Within r2SCAN meta-GGA, Y4Ir3Pd (P4/mmm) is found to have an occupation n_4d per Y atom of 2.1, an yttrium 4d band centre (filled states only, Fermi level at zero) of -2.88 eV, an occupation n_5d per Ir atom of 8.1, an iridium 5d band centre (filled states only, Fermi level at zero) of -2.61 eV, an occupation n_4d per Pd atom of 9.3 and a palladium 4d band centre (filled states only, Fermi level at zero) of -3.46 eV. Sc3AuGa3 (Imm2) was studied in r2SCAN meta-GGA, where its occupation n_3d per Sc atom equals 1.8, its scandium 3d band centre (filled states only, Fermi level at zero) equals -1.74 eV, its occupation n_5d per Au atom equals 9.5, its gold 5d band centre (filled states only, Fermi level at zero) equals -5.40 eV, its occupation n_4s per Ga atom equals 1.2 and its gallium 4s band centre (filled states only, Fermi level at zero) equals -6.78 eV. Within r2SCAN+rVV10, GeNbTe₆ (C2/m) is found to have an occupation n_4s per Ge atom of 1.6, a germanium 4s band centre (filled states only, Fermi level at zero) of -8.60 eV, an occupation n_4p per Ge atom of 2.4, an occupation n_4d per Nb atom of 4.3, a niobium 4d band centre (filled states only, Fermi level at zero) of -3.11 eV and an occupation n_5s per Te atom of 1.9. As₂BaGe₂ (P4₂mc) was studied in r2SCAN+rVV10, where its occupation n_5p per Ba atom equals 6.0, its Ba 5p-band center vs. VBM (occupied states) equals -13.86 eV, its occupation n_4s per Ge atom equals 1.3, its Ge 4s-band center vs. VBM (occupied states) equals -9.29 eV, its occupation n_4p per Ge atom equals 2.6 and its occupation n_4s per As atom equals 1.7. CaCu5-type LaCo5 (P6/mmm) was studied in r2SCAN meta-GGA, where its occupation n_5d per La atom equals 2.6, its lanthanum 5d band centre (filled states only, Fermi level at zero) equals -2.96 eV, its occupation n_4f per La atom equals 0.2, its lanthanum 4f band centre (filled states only, Fermi level at zero) equals -2.11 eV, its occupation n_3d per Co atom equals 7.7 and its cobalt 3d band centre (filled states only, Fermi level at zero) equals -2.77 eV. RhSbTe₄ (P2/m) was studied in r2SCAN+rVV10, where its occupation n_4d per Rh atom equals 8.3, its rhodium 4d band centre (filled states only, Fermi level at zero) equals -2.90 eV, its occupation n_5s per Sb atom equals 1.8, its antimony 5s band centre (filled states only, Fermi level at zero) equals -9.58 eV, its occupation n_5p per Sb atom equals 2.9 and its occupation n_5s per Te atom equals 1.9. Within r2SCAN+rVV10, S₂Sn (I-42d) is found to have an occupation n_5s per Sn atom of 1.2, a Sn 5s-band center vs. VBM (occupied states) of -8.07 eV, an occupation n_5p per Sn atom of 2.0, an occupation n_3p per S atom of 4.6 and a S 3p-band center vs. VBM (occupied states) of -1.90 eV. Within r2SCAN+rVV10, H₃NdO₉S₂ (P2₁/c) is found to have an occupation n_5d per Nd atom of 1.1, a Nd 5d-band center vs. VBM (occupied states) of -3.98 eV, an occupation n_1s per H atom of 0.4, a H 1s-band center vs. VBM (occupied states) of -8.52 eV, an occupation n_3p per S atom of 1.2 and a S 3p-band center vs. VBM (occupied states) of -6.04 eV. Within r2SCAN+rVV10, C₁₀H₉ClN₂O₆ (P-1) is found to have an occupation n_2p per C atom of 2.7, a C 2p-band center vs. VBM (occupied states) of -4.17 eV, an occupation n_1s per H atom of 0.7, a H 1s-band center vs. VBM (occupied states) of -4.29 eV, an occupation n_2p per O atom of 4.4 and an O 2p-band center vs. VBM (occupied states) of -3.09 eV. Within r2SCAN meta-GGA, hexagonal O₃Pm₂ is found to have an occupation n_5d per Pm atom of 1.3, a Pm 5d-band center vs. VBM (occupied states) of -2.11 eV, an occupation n_2p per O atom of 4.9 and an O 2p-band center vs. VBM (occupied states) of -1.45 eV. Within r2SCAN meta-GGA, P₇Rh₁₂Y₂ (P-3) is found to have an occupation n_4d per Y atom of 2.1, an yttrium 4d band centre (filled states only, Fermi level at zero) of -3.50 eV, an occupation n_4d per Rh atom of 8.2, a rhodium 4d band centre (filled states only, Fermi level at zero) of -3.29 eV, an occupation n_3p per P atom of 3.4 and a phosphorus 3p band centre (filled states only, Fermi level at zero) of -5.54 eV. Within r2SCAN meta-GGA, pyrite-type GeN₂ is found to have an occupation n_4s per Ge atom of 0.9, a Ge 4s-band center vs. VBM (occupied states) of -9.95 eV, an occupation n_4p per Ge atom of 1.3, a Ge 4p-band center vs. VBM (occupied states) of -5.84 eV, an occupation n_2p per N atom of 3.7 and a N 2p-band center vs. VBM (occupied states) of -5.20 eV. Within r2SCAN meta-GGA, O₃Pb₂Tl₂ (C2/c) is found to have an occupation n_6s per Tl atom of 1.7, a Tl 6s-band center vs. VBM (occupied states) of -4.05 eV, an occupation n_6p per Tl atom of 0.9, a Tl 6p-band center vs. VBM (occupied states) of -2.55 eV, an occupation n_6s per Pb atom of 1.6 and a Pb 6s-band center vs. VBM (occupied states) of -6.19 eV. GaHfNiRu (F-43m) was studied in r2SCAN meta-GGA, where its occupation n_5d per Hf atom equals 3.0, its hafnium 5d band centre (filled states only, Fermi level at zero) equals -3.20 eV, its occupation n_3d per Ni atom equals 8.8, its nickel 3d band centre (filled states only, Fermi level at zero) equals -2.60 eV, its occupation n_4d per Ru atom equals 7.5 and its ruthenium 4d band centre (filled states only, Fermi level at zero) equals -2.64 eV. Within r2SCAN meta-GGA, Mo₂PSi (Imm2) is found to have an occupation n_4d per Mo atom of 5.5, a molybdenum 4d band centre (filled states only, Fermi level at zero) of -3.13 eV, an occupation n_3p per Si atom of 2.6, a silicon 3p band centre (filled states only, Fermi level at zero) of -3.78 eV, an occupation n_3p per P atom of 3.4 and a phosphorus 3p band centre (filled states only, Fermi level at zero) of -4.83 eV. C₈H₈O₂ (P2₁/c) was studied in r2SCAN+rVV10, where its occupation n_2p per C atom equals 2.8, its C 2p-band center vs. VBM (occupied states) equals -4.82 eV, its occupation n_1s per H atom equals 0.6, its H 1s-band center vs. VBM (occupied states) equals -5.63 eV, its occupation n_2p per O atom equals 4.6 and its O 2p-band center vs. VBM (occupied states) equals -4.11 eV. Cl₇CsGe₂Rb₂ (C2/m) was studied in r2SCAN+rVV10, where its occupation n_5p per Cs atom equals 6.0, its Cs 5p-band center vs. VBM (occupied states) equals -8.30 eV, its occupation n_4p per Rb atom equals 6.0, its Rb 4p-band center vs. VBM (occupied states) equals -11.05 eV, its occupation n_4s per Ge atom equals 1.9 and its Ge 4s-band center vs. VBM (occupied states) equals -6.62 eV. Within r2SCAN meta-GGA, Fe₆GaGe (P4/mmm) is found to have an occupation n_4s per Ge atom of 1.5, a germanium 4s band centre (filled states only, Fermi level at zero) of -9.97 eV, an occupation n_4p per Ge atom of 3.3 and a germanium 4p band centre (filled states only, Fermi level at zero) of -4.67 eV. CP₂Ti₆ (C2/m) was studied in r2SCAN meta-GGA, where its occupation n_3d per Ti atom equals 3.0, its titanium 3d band centre (filled states only, Fermi level at zero) equals -1.88 eV, its occupation n_2p per C atom equals 3.4, its carbon 2p band centre (filled states only, Fermi level at zero) equals -3.51 eV, its occupation n_3p per P atom equals 3.9 and its phosphorus 3p band centre (filled states only, Fermi level at zero) equals -4.30 eV. LaPo₂Rb (R-3m) was studied in r2SCAN+rVV10, where its occupation n_6p per Po atom equals 4.8 and its Po 6p-band center vs. VBM (occupied states) equals -1.26 eV. Cr₂GaV (P4₂/mmc) was studied in r2SCAN meta-GGA, where its occupation n_3d per V atom equals 4.0, its vanadium 3d band centre (filled states only, Fermi level at zero) equals -1.59 eV, its occupation n_3d per Cr atom equals 5.1, its chromium 3d band centre (filled states only, Fermi level at zero) equals -2.21 eV, its occupation n_4s per Ga atom equals 1.1 and its gallium 4s band centre (filled states only, Fermi level at zero) equals -7.49 eV. CuNi₅Pt₂ (I4/mmm) was studied in r2SCAN meta-GGA, where its occupation n_3d per Ni atom equals 8.8, its nickel 3d band centre (filled states only, Fermi level at zero) equals -2.01 eV, its occupation n_5d per Pt atom equals 9.0, its platinum 5d band centre (filled states only, Fermi level at zero) equals -3.85 eV, its occupation n_3d per Cu atom equals 9.7 and its copper 3d band centre (filled states only, Fermi level at zero) equals -2.98 eV. Within r2SCAN+rVV10, Br₂I₅Rb₃Sn₂ (I4/mmm) is found to have an occupation n_4p per Rb atom of 6.0, a Rb 4p-band center vs. VBM (occupied states) of -12.00 eV, an occupation n_5s per Sn atom of 1.9, a Sn 5s-band center vs. VBM (occupied states) of -6.28 eV, an occupation n_5p per Sn atom of 1.7 and an occupation n_5p per I atom of 5.4. Within r2SCAN meta-GGA, Ag₂FS (Imma) is found to have an occupation n_4d per Ag atom of 9.7, a silver 4d band centre (filled states only, Fermi level at zero) of -3.38 eV, an occupation n_3p per S atom of 4.7, a sulfur 3p band centre (filled states only, Fermi level at zero) of -3.44 eV, an occupation n_2p per F atom of 5.7 and a fluorine 2p band centre (filled states only, Fermi level at zero) of -4.57 eV. Within r2SCAN meta-GGA, AlO₆ScW (P-31c) is found to have an occupation n_3d per Sc atom of 1.0, a Sc 3d-band center vs. VBM (occupied states) of -2.83 eV, an occupation n_3p per Al atom of 0.6, an Al 3p-band center vs. VBM (occupied states) of -3.92 eV, an occupation n_5d per W atom of 3.0 and a W 5d-band center vs. VBM (occupied states) of -4.36 eV. CaNp₂O₈Sr (C2/m) was studied in r2SCAN+U, where its occupation n_6d per Np atom equals 1.6, its Np 6d-band center vs. VBM (occupied states) equals -4.03 eV, its occupation n_5f per Np atom equals 3.6, its Np 5f-band center vs. VBM (occupied states) equals -1.95 eV, its occupation n_2p per O atom equals 4.7 and its O 2p-band center vs. VBM (occupied states) equals -2.79 eV. CsTe₄Y (P4/nbm) was studied in r2SCAN+rVV10, where its occupation n_5p per Cs atom equals 6.0, its Cs 5p-band center vs. VBM (occupied states) equals -9.45 eV, its occupation n_4d per Y atom equals 1.9, its occupation n_5s per Te atom equals 1.8, its Te 5s-band center vs. VBM (occupied states) equals -11.52 eV and its occupation n_5p per Te atom equals 4.4. CuNi₃ (I4/mmm) was studied in r2SCAN meta-GGA, where its occupation n_3d per Ni atom equals 8.8, its nickel 3d band centre (filled states only, Fermi level at zero) equals -2.12 eV, its occupation n_3d per Cu atom equals 9.7 and its copper 3d band centre (filled states only, Fermi level at zero) equals -3.12 eV. Within r2SCAN meta-GGA, P₂Rh₃Sc (C2/m) is found to have an occupation n_3d per Sc atom of 1.8, a scandium 3d band centre (filled states only, Fermi level at zero) of -2.65 eV, an occupation n_4d per Rh atom of 8.2, a rhodium 4d band centre (filled states only, Fermi level at zero) of -3.36 eV, an occupation n_3p per P atom of 3.5 and a phosphorus 3p band centre (filled states only, Fermi level at zero) of -5.28 eV. Within r2SCAN+rVV10, LuYTe3 (C2) is found to have an occupation n_5p per Te atom of 4.6 and a Te 5p-band center vs. VBM (occupied states) of -2.18 eV. Cl₂CoCu₃H₆O₆ (C2/m) was studied in r2SCAN+U, where its occupation n_1s per H atom equals 0.3, its H 1s-band center vs. VBM (occupied states) equals -6.32 eV, its occupation n_3p per Cl atom equals 5.6 and its Cl 3p-band center vs. VBM (occupied states) equals -1.68 eV. Within r2SCAN+U, Fe₂O₈PaV (I-4m2) is found to have an occupation n_3d per Fe atom of 5.7, a Fe 3d-band center vs. VBM (occupied states) of -5.85 eV, an occupation n_6d per Pa atom of 1.5, a Pa 6d-band center vs. VBM (occupied states) of -4.13 eV, an occupation n_5f per Pa atom of 1.5 and a Pa 5f-band center vs. VBM (occupied states) of -2.50 eV.